Computed values

Task: estimate the r²SCAN+U and HSE06 result for manganese metavanadate (MnV2O6) in C2/c, #15.
Answer: static dielectric constant 8.7

Q: What does DFT (r2SCAN) give for Cu2MgSiSe4 in I-42m, #121?
A: The static dielectric constant is 9.2.

Task: estimate the r²SCAN and r²SCAN+rVV10 result for Ga2AlAsTe3 in Cm, #8.
Answer: static dielectric constant 12.4

Q: What does DFT (r2SCAN) give for Sr3(BO3)As in P6_3/mmc, #194?
A: The static dielectric constant is 11.5.

Task: estimate the r²SCAN and HSE06 result for Sr2Ir(OH)8 in P2_1/c, #14.
Answer: static dielectric constant 8.2

Q: What does r²SCAN+rVV10 and HSE06 give for manganese platinum oxide (MnPt3O8) in R-3m, #166?
A: The static dielectric constant is 10.5.

Task: estimate the PBEsol+U result for double perovskite La2CoIrO6.
Answer: static dielectric constant 21.9

Task: estimate the DFT (r2SCAN) result for beta-gallium(III) selenide in Cc, #9.
Answer: static dielectric constant 10.5

Task: estimate the r²SCAN+U and HSE06 result for Ba2SnVO6 in I4/mmm.
Answer: static dielectric constant 27.8

Q: What does r²SCAN and HSE06 give for AgSnTeO6 in C2/c?
A: The static dielectric constant is 10.6.

Task: estimate the DFT (r2SCAN) result for Na2PtH6 in Fm-3m.
Answer: static dielectric constant 6.7

Q: What does r²SCAN and r²SCAN+rVV10 give for YSc2In3Se6 in C2/m?
A: The static dielectric constant is 37.7.